| Formula | Space group | Theory | Near-Fermi-level density of states (DOS, window half-width ≈ 0.2 eV) [states/eV per atom] |
|---|---|---|---|
| HfZrN2 | No. 129 | DFT (PBE) | 0.311 |